DFT results

At the GGA-PBEsol level, Tl3Br2I (No. 187) shows a frequency of the lowest Γ-point optical mode (negative values denote imaginary frequencies) of 29.26 1/cm, an average high-frequency dielectric constant of 5.629 and a directionally averaged long-wavelength refractive index of 2.373.
At the PBE+D3(BJ) level, WMoSe4 (P-6m2) (+1.6% biaxial strain in the (0001) plane) shows a frequency of the lowest Γ-point optical mode (negative values denote imaginary frequencies) of 27.30 1/cm.
At the EAM (force field) level, CoNi2Cu2 (No. 166) shows a frequency of the lowest Γ-point optical mode (negative values denote imaginary frequencies) of 75.49 1/cm.
At the PET-OMAD-S+D3(BJ) (machine-learned potential) level, ordered GaTe0.5Se0.5 (No. 160) (-3.6% (0001) biaxial strain) shows a frequency of the lowest Γ-point optical mode (negative values denote imaginary frequencies) of 43.19 1/cm.
At the SevenNet-0 (machine-learned potential) level, CsLaTi2O6 (No. 123) shows a frequency of the lowest Γ-point optical mode (negative values denote imaginary frequencies) of -257.0 1/cm.
According to r²SCAN, Al2NP (No. 156) has a frequency of the lowest Γ-point optical mode (negative values denote imaginary frequencies) of 88.46 1/cm.
According to MEAM (force field), NiFe2Co (No. 139) (remark: doubtful: it relaxed to a cell whose proportions differ from the given one's by over 8%) has a frequency of the lowest Γ-point optical mode (negative values denote imaginary frequencies) of 167.3 1/cm.
At the GFN1-xTB (tight binding) level, Ga7As6Sb (I-4m2) shows a frequency of the lowest Γ-point optical mode (negative values denote imaginary frequencies) of 28.31 1/cm.